First-principles data

ScAg, (110)-oriented film, ≈12 Å thick, Sc → Cd substitution at the outermost Sc sites; PBEsol; near-Fermi-level density of states (DOS, window half-width ≈ 0.2 eV): 0.691 states/eV per atom
ordered ZnS0.6Se0.4 in I-4m2, substitutional bismuth on the zinc site (next to 4 S), on 1 of 25 sublattice sites; r2SCAN+D3(BJ)-ATM; net spin magnetisation per cell: 1 Bohr magnetons; max. atomic spin moment ms: 0.217 Bohr magnetons
Pd2GeSi in Pmc21, (010) surface, 12.3 Å film; PBEsol; near-Fermi-level density of states (DOS, window half-width ≈ 0.2 eV): 0.469 states/eV per atom
InBF4 in Pnma, neutral F vacancy (site 1 of 3), 24-atom cell; HSE06@PBE; theoretical largest gap near EF: 2.253 eV; theoretical occupied-unoccupied gap: 1.618 eV; net spin magnetisation per cell: 1 Bohr magnetons; max. atomic spin moment ms: 0.104 Bohr magnetons